surface-hydroxylated (0001) α-Al2O3 (areal density of bridging OH = 15.3 nm⁻²), C atom (in a molecule with no bond to the surface; bonded to 3 H and N; one of 4 alike) of intact adsorbed W(NtBu)2(NMe2)2, at a coverage of 0.73/nm² / r²SCAN+rVV10 / distance from C to its nearest bonded H neighbour: 1.09 Å / max. C-H bond distance: 1.10 Å / bond length d(C-N): 1.46 Å / z coordinate relative to the highest non-hydrogen atom of the slab without adsorbate: 3.2 Å
Rh(111) (clean surface), C atom (in a molecule with no bond to the surface; bonded to 2 H, C and Ga; one of 3 alike) of intact adsorbed GaEt3, at a coverage of 1.01/nm² / r²SCAN+rVV10 (remark: at best metastable, as a reacted form is lower) / distance from C to its nearest bonded H neighbour: 1.11 Å / max. C-H bond distance: 1.13 Å / d(C–C): 1.52 Å / bond length d(C-Ga): 1.98 Å / z coordinate relative to the highest non-hydrogen atom of the slab without adsorbate: 2.7 Å
bare Ge(100), with buckled dimers (p(2×2)), C atom (in C2H6N; bonded to 3 H and N; one of 2 alike) of the adsorbed product of the step Ti(NMe2)4 → Ti(NMe2)3* + NMe2*, coverage 0.78 per nm² / r²SCAN+rVV10 (remark: the product may have lower forms) / distance from C to its nearest bonded H neighbour: 1.09 Å / max. C-H bond distance: 1.11 Å / bond length d(C-N): 1.45 Å / z coordinate relative to the highest non-hydrogen atom of the slab without adsorbate: 1.4 Å
hydroxylated (001) surface of monoclinic ZrO2 with 7.5 bridging OH groups per nm², C atom (in C8H26HfN4; bonded to 3 H and N; one of 8 alike) of reacted Hf(NMe2)4 (turned into C8H26HfN4 (with H2 from the slab, on O)), at a coverage of 0.93/nm² / r²SCAN+rVV10 (remark: other products may be lower) / distance from C to its nearest bonded H neighbour: 1.09 Å / max. C-H bond distance: 1.10 Å / bond length d(C-N): 1.45 Å / z coordinate relative to the highest non-hydrogen atom of the slab without adsorbate: 4.1 Å
W(110) (clean surface), C atom (bonded to 2 H and 2 C) of intact adsorbed butanal, at a coverage of 0.88/nm² / r²SCAN+rVV10 / distance from C to its nearest bonded H neighbour: 1.09 Å / max. C-H bond distance: 1.10 Å / shortest C–C bond: 1.52 Å / max. C-C bond distance: 1.53 Å / z coordinate relative to the highest non-hydrogen atom of the slab without adsorbate: 3.6 Å
a-InGaZnO4 with OH coverage of 6.9 nm⁻², C atom (in C6H16HfN2; bonded to 2 H, N and C; one of 2 alike) of the adsorbed product of the step O-H* + O-Hf(NEtMe)3* → (O)2Hf(NEtMe)2* + HNEtMe (earlier: Hf(NEtMe)4 binds at O-H and loses NEtMe as HNEtMe), at a coverage of 0.86/nm² / r²SCAN+rVV10 (remark: one small patch, and a learned potential made the glass; the surface is metastable, as it has a lower form; the product may have lower forms) / distance from C to its nearest bonded H neighbour: 1.09 Å / max. C-H bond distance: 1.10 Å / bond length d(C-N): 1.48 Å / d(C–C): 1.52 Å / z coordinate relative to the highest non-hydrogen atom of the slab without adsorbate: 0.2 Å
OCH3-functionalized α-cristobalite SiO2(101) (4.9 groups/nm²), C atom (in C2H6In; bonded to 3 H and In; one of 2 alike) of reacted InMe3 (split into C2H6In (on O) and C2H6 (with CH3 from the slab, with no bond to the surface)), at a coverage of 0.61/nm² / r²SCAN+rVV10 (remark: other products may be lower) / distance from C to its nearest bonded H neighbour: 1.08 Å / max. C-H bond distance: 1.09 Å / bond length d(C-In): 2.15 Å / z coordinate relative to the highest non-hydrogen atom of the slab without adsorbate: 0.4 Å
bixbyite (Ia-3) In2O3 with a hydroxylated (111) face carrying bridging OH at an areal density of 3.4 nm⁻², C atom (in C2H6Ga; bonded to 3 H and Ga; C-Ga 1.97 Å) of the adsorbed product of the step O-H* + GaMe3 → O-GaMe2* + CH4, at a coverage of 0.56/nm² / r²SCAN+rVV10 (remark: the product may have lower forms) / distance from C to its nearest bonded H neighbour: 1.09 Å / max. C-H bond distance: 1.10 Å / z coordinate relative to the highest non-hydrogen atom of the slab without adsorbate: 2.3 Å